DFT results

cubic NbRuRhGa intermetallic in F-43m, No. 216; hybrid DFT (HSE06) (remark: without LO-TO splitting); highest optical phonon frequency at Γ 193 1/cm
HfV4 in C2/m; MACE-MPA-0 (machine-learned potential) (remark: doubtful: it relaxed to a cell whose proportions differ from the given one's by over 8%; without LO-TO splitting); highest optical phonon frequency at Γ 217 1/cm
rhombohedral InAlO3 (indium aluminum oxide) in R-3, No. 148, lattice fixed to that of GaAlO3; HSE06+BSE; n(589 nm) with excitonic effects 1.961
Nb2MoPt in Fm-3m; LAK; average volume per atom 17.5 Å3/atom